| crystal | system | functional | remark | Arrhenius activation energy of the reaction from the adsorbed state at 250 °C [eV] | lg(k/s⁻¹) for the reaction starting from the adsorbed state, 250 °C | decadic logarithm of the reverse reaction rate constant, k in s⁻¹, at 250 °C | log10 of the reactive uptake coefficient at 250 °C |
|---|---|---|---|---|---|---|---|
| amorphous SiO2 with 4.1 Si-CH3 per nm² | reaction MoCl5 → MoCl4(CH3)* + Cl* (in which the surface's Si-C bond parts, with what it took from the surface in brackets), 1.45 nm² cell, gas at 10 Pa | transition-state theory on optB88-vdW//r2SCAN+rVV10 | r2SCAN+rVV10 missed its lab check on sticking probabilities; may include the release of crowding strain; one patch of a glass that a learned potential made; the slab may have a lower form | 2.18 | -9.6 | -8.0 | -20.6 |